DFT results

Within LAK on r2SCAN geometries, an H atom (neighbours In at 1.89 Å (which has 5 O), In at 1.98 Å (5 O); nearest O at 2.74 and 2.77 Å) at an O vacancy holding one H (charge +1; as H on metal; the missing O was bonded to 4 In; nearest metals In at 2.3 Å, In at 2.4 Å, In at 2.5 Å, In at 2.6 Å and In at 3.5 Å) in a-In2O3 (remark: such values missed their lab check, which had only other elements; a learned potential made the glass) is found to have a ²H quadrupolar coupling constant (C_Q) of 0.062 MHz and an electric field gradient asymmetry parameter of 0.07. Within r2SCAN, an H atom (neighbours In at 1.83 Å (which has 4 O); nearest O at 2.41 and 2.62 Å; H at 1.44 Å) at two interstitial H from a split H2 (charge 0; as one H on metal and a hydroxyl; the metals nearest to either H are In at 1.8 Å, Ga at 2.6 Å, In at 2.7 Å, In at 2.7 Å and In at 2.8 Å) in amorphous In-Ga-O with In:Ga = 2:1 (remark: such values missed their lab check, which had only other elements; a learned potential made the glass) is found to have a ²H quadrupolar coupling constant (C_Q) of 0.041 MHz and an electric field gradient asymmetry parameter of 0.33. Within LAK on r2SCAN geometries, an H atom (of a hydroxyl; nearest O at 0.972 and 2.11 Å; its O has Zn at 1.90 Å (which has 4 O), Zn at 2.18 Å (5 O), Zn at 2.30 Å (5 O)) at interstitial H (charge -1; as a hydroxyl; nearest metals Zn at 2.4 Å, Zn at 2.7 Å, Zn at 2.7 Å, In at 2.8 Å and In at 2.9 Å) in amorphous In-Zn-O with In:Zn = 2:1 (remark: such values missed their lab check, which had only other elements; a learned potential made the glass; it may ionize in a larger cell; metals trap two of the electrons, and in HSE06 such forms are almost never as stable as charge +1; includes a lasting rearrangement of the glass) is found to have a ²H quadrupolar coupling constant (C_Q) of 0.276 MHz and an electric field gradient asymmetry parameter of 0.03. An H atom (of a hydroxyl; nearest O at 0.974 and 1.95 Å; its O has Zn at 1.91 Å (which has 4 O), Ga at 2.03 Å (5 O)) at interstitial H (charge +1; as a hydroxyl; nearest metals Zn at 2.4 Å, Zn at 2.5 Å, Ga at 2.6 Å, Zn at 2.7 Å and Ga at 3.0 Å) in amorphous Ga-Zn oxide (Ga:Zn = 2:1) was studied in HSE06 on r2SCAN geometries (remark: such values missed their lab check, which had only other elements; a learned potential made the glass; includes a lasting rearrangement of the glass), where its ²H quadrupolar coupling constant (C_Q) equals 0.264 MHz and its electric field gradient asymmetry parameter equals 0.06. Within r2SCAN, an H atom (neighbours Zn at 1.67 Å (which has 4 O), Zn at 1.96 Å (4 O), In at 1.96 Å (6 O); nearest O at 2.34 and 2.43 Å) at interstitial H (charge -1; as H on metal; nearest metals Zn at 1.7 Å, Zn at 2.0 Å, In at 2.0 Å, In at 2.8 Å and Zn at 3.3 Å) in amorphous In-Zn-O with In:Zn = 1:2 (remark: such values missed their lab check, which had only other elements; a learned potential made the glass; it may ionize in a larger cell; usually not the lowest form at this charge) is found to have a ²H quadrupolar coupling constant (C_Q) of 0.045 MHz and an electric field gradient asymmetry parameter of 0.78.